compound & space group & case & measured & method & remark & result \\
\hline
orthorhombic CsHoCdTe3 & Cmcm & - & - & r²SCAN+rVV10 & - & E_f -1.29 eV/atom \\
orthorhombic InAsO3 & Pnma & temperature: 300 & - & r²SCAN & - & maximum directional lattice thermal conductivity at 300 K from the Boltzmann transport equation with r2SCAN 8.58 W/(m K); average lattice thermal conductivity κL at 300 K without isotope scattering (Boltzmann transport equation, r2SCAN) 8.18 W/(m K); r2SCAN BTE 4ph share of heat-carrying phonon scattering at T = 300 K 3.6 %; thermal-conductivity-weighted median phonon mean free path at 300 K from r2SCAN BTE calculations 41.0 nm; lattice contribution to the thermal conductivity along a at 300 K (Boltzmann transport, r2SCAN functional) 7.48 W/(m K); lattice contribution to the thermal conductivity along b at 300 K (Boltzmann transport, r2SCAN meta-GGA) 8.36 W/(m K) \\
Ta2S9 & P-1 & - & - & r²SCAN+rVV10 & - & shear modulus 12 GPa; tensile modulus 30 GPa \\
orthorhombic TaFeAs & Pnma & - & - & r²SCAN, from the optical spectrum & - & plasma frequency of the Drude term 1.54 eV \\
trigonal PbGeTeO6 & P312 & - & - & r²SCAN & - & E_f -1.44 eV/atom \\
cubic Pb3Bi & Pm-3m & - & - & r²SCAN+rVV10 & - & average volume per atom 30.9 Å³ per atom \\
rhombohedral CdZnTeS(11-20) surface & R3m & - & - & r²SCAN & - & valence band maximum below the vacuum level 5.12 eV \\
monoclinic GeSeS & P21/c & - & - & a photodiode's simulation (drift-diffusion, with HSE06's gap and carriers and r²SCAN+rVV10's spectrum) & for evenly absorbed light, since the calculation absorbs none & photodiode f_3dB 4.94 GHz; saturation current density J_sat 862.1 A/cm² \\
monoclinic YMoN3 & C2/c & - & - & HSE06 & - & magnetization M 0.00 μB/atom \\
tetragonal Nb6MoRu(104) surface & I4/mmm & - & - & r²SCAN+rVV10 & - & surface formation energy 3.10 J/m^2 \\
Pu2AlSi2 & Immm & - & - & r²SCAN & - & average volume per atom 20.6 Å³ per atom \\
rhombohedral Ca2In3Sn3 & R-3m & - & - & r²SCAN & - & line resistivity at 8 nm linewidth and 300 K (square cross-section, r2SCAN) 30.6 μΩ-cm \\
hexagonal WC & P-6m2 & (21-30) surface & WC (P-6m2): mean surface energy = 2.8 J/m² & r²SCAN & - & surface formation energy 4.12 J/m^2 \\
karrooite (MgTi2O5) & Cmcm & (100) surface & - & r²SCAN & - & surface formation energy 1.00 J/m^2 \\
antiperovskite Ti3TlC & - & - & - & r²SCAN & - & C*ab 8; CIE 1976 lightness (L*) 76.4; redness (a*) 1; yellowness (b*) -8; smallest principal value of ħω_p 2.19 eV; ratio of the second-largest to the largest principal plasma energy 1 \\
ScHf3 & P63/mmc & - & - & r²SCAN & - & average volume per atom 22.5 Å³ per atom \\